Calculated properties

Bi7MoO8(NO3)8 [Cm] | HSE06 | calculated smallest direct gap 1.33 eV
Ir3PtP2 [I41md] | PBEsol | K_0 289 GPa